First-principles data

Task: estimate the r²SCAN on HSE06 geometries result for interstitial Ru in 4H-silicon carbide (4H polytype, charge -1, spin 1/2, about C1 symmetry, nucleus: Ru with 4 C at 2.00 to 2.17 Å and 6 Si at 2.16 to 2.48 Å, part of the defect and with the most spin) (remark: transition-metal guests' couplings missed their lab check; the orbital term is left out, and may be large).
Answer: ¹⁰¹Ru isotropic hyperfine constant 43.8 MHz and ¹⁰¹Ru uniaxial hyperfine parameter (A∥ − A_iso)/2 -14.9 MHz